formula & symmetry & method & result \\
\hline
TlBi$_{4}$F$_{13}$ & I$\bar{4}$ & r²SCAN & energy spacing of the two uppermost valence bands 0.79 eV \\
LaYO$_{2}$Te & I4mm & r²SCAN & energy spacing of the two uppermost valence bands 0.94 eV \\
LuOAt & P4/nmm & r²SCAN shifted to the HSE06 gap+SOC & threshold energy for direct absorption of 1 per micrometer 2.84 eV; calculated offset of the absorption onset above the band gap 0.12 eV; threshold energy for direct absorption of 10 per micrometer 3.87 eV; direct-transition absorption coefficient α(589 nm) 0.00 per μm; theoretical maximum power conversion efficiency of a 0.5 μm thick solar cell from direct absorption 6.3 % \\
TiNbVAl & F$\bar{4}$3m & r²SCAN & elastic modulus c$_{11}$ 185 GPa; elastic modulus c$_{12}$ 103 GPa; elastic modulus c$_{44}$ 93.5 GPa \\